Calculated properties

| formula | symmetry | system | method | remark | quadrupole coupling eQVzz/h of ⁸⁷Sr [MHz] | field-gradient asymmetry η | net spin on the atom (in its Voronoi cell) [electrons] | net p spin on the atom (in its PAW sphere) [electrons] | net d spin on the atom (in its PAW sphere) [electrons] | net f spin on the atom (in its PAW sphere) [electrons] |
|---|---|---|---|---|---|---|---|---|---|---|
| o-HfO₂ | Pca2₁ | V_O–Sr_Hf complex, charge +1, spin 1/2, on the O site with 3 Hf at a mean 2.10 Å, about C1 symmetry, nucleus: Sr with 7 O at 2.30 to 2.72 Å, part of the defect, 2.67 Å from the atom with the most spin | HSE06 | this charge is never the stable one; the electron may be partly the host's own | -123 | 0.52 | 0.007 | 0.003 | 0.004 | 0.001 |